Simulation summary

| formula | symmetry | system | theory | remark | result | measured |
|---|---|---|---|---|---|---|
| AlSc2N3 | C2/m | - | PBEsol | doubtful: it includes the strain energy of another functional's geometry | formation energy from the elements -1.7 eV/atom | - |
| NbWCN (010) | Cm | 8.7 Å film | r²SCAN+SOC | - | work function Φ 4.3 eV | - |
| C11b molybdenum digermanide | - | - | PBE | - | density of electronic states g(E) within roughly 0.2 eV on either side of the Fermi level 0.226 states/eV per atom; mean carrier speed at the Fermi energy 3.972 10⁵ m/s | - |
| Ca4SnPbO8 | P2/m | - | MACE-MPA-0 (machine-learned potential) | - | isotropic aggregate VS 3.255 km s⁻¹; Debye temperature (elastic) 449.1 K | - |
| Sn2S3Se | P3m1 | - | HSE06@PBE | - | calculated maximum gap around the Fermi energy 1.245 eV; calculated ε(lowest unoccupied) − ε(highest occupied) 1.245 eV | - |
| andalusite (Al2SiO5) | - | Zn(Al) defect (6-fold site), 1 in 8 | r²SCAN | - | substitution energy E_sub 6.3 eV | - |
| Ti2PtNiSi2 | Pmc21 | neutral Vac(Si) defect (site 2 of 2), 24-atom cell, from the pure elements | PBE | - | energy of formation 3.1 eV | - |
| SrCa2F6 | I4/mmm | - | PET-MAD-S 1.6 (machine-learned potential) | - | elastic tensor component C44 34.12 GPa | - |
| GeSiO4 (100) | Cmmm | 9.2 Å film | LDA | - | electron affinity (EA) 5.8 eV | - |
| CdZnSnO4 | Imma | neutral Zn vacancy, 28-atom cell | PBEsol | - | average displacement of first-nearest-neighbor atoms away from the defect site 0.138 Å; maximum change in position of a host atom 0.150 Å | - |
| HZO | P21 | neutral Vac(O) defect (site 3 of 4), 24-atom cell | PBEsol | - | average displacement of first-nearest-neighbor atoms away from the defect site 0.000 Å; maximum change in position of a host atom 0.068 Å | - |
| rock-salt lithium chloride (110) | - | 3.6 Å film | PBE | doubtful: it includes the strain energy of another functional's geometry | surface energy σ 0.2 J/m^2 | - |
| CuPt-ordered InGaSb2 | R3m | (11-20) surface, 11.4 Å film | r²SCAN | - | electron affinity (EA) 4.0 eV | - |
| hafnium silicon telluride | - | I(Te) defect in a sheet, under +0.5% of biaxial strain in its plane, 1 in 8 | PBEsol | doubtful | work function Φ 4.6 eV | - |
| titania | - | slab cut parallel to the (110) plane, about 10 Å thick, with S for the outermost O | PBE | - | magnetic moment per atom 0.0 μ_B/atom | - |
| SrCu2As2 | I4/mmm | neutral N interstitial, 25-atom cell, from the pure elements | PBEsol | - | energy of formation 2.3 eV | - |
| TaTiAl8 | P2/m | - | r²SCAN | - | density of electronic states g(E) within roughly 0.2 eV on either side of the Fermi level 0.469 states/eV per atom | - |
| Ru2Br3I3 | Amm2 | Cl(I) defect (site 2 of 2), 1 in 12 | rev-vdW-DF2 | doubtful: it includes the strain energy of another functional's geometry | substitution energy E_sub -0.4 eV | - |
| β-ThNi2P2 (100) | - | 8.1 Å film | PBEsol | - | density of electronic states g(E) within roughly 0.2 eV on either side of the Fermi level 0.485 states/eV per atom | - |
| Ni2CuSn (001) | Cmcm | 8.6 Å film | revPBE | doubtful: it includes the strain energy of another functional's geometry | surface energy σ 1.0 J/m^2 | - |
| Hf2SeS3 | P-3m1 | - | PBE+D3(BJ) | - | volume 22 Å3/atom | - |
| gallium antimonide | - | slab cut parallel to the (110) plane, about 9 Å thick | PBEsol | - | ionisation energy 4.5 eV | - |
| CuPt-type InGaP2 | - | Ti(In) defect, 1 in 7 | LDA | - | calculated maximum gap around the Fermi energy 0.917 eV; calculated ε(lowest unoccupied) − ε(highest occupied) 0.000 eV | undoped InGaP2 (CuPt-ordered, R3m): band gap 1.8 eV (298 K, spontaneously ordered sample, approximate value) |
| Pb3GeTeSe3 | Cm | - | PBE | - | harmonic average of the effective mass of holes over crystal directions 0.327 m_e; highest Γ-point phonon frequency of the simulation cell 176.5 cm⁻¹; enthalpy of mixing ΔH_mix from the R3m end members Ge4TeSe3 and Pb4TeSe3 1.358 meV atom⁻¹ | - |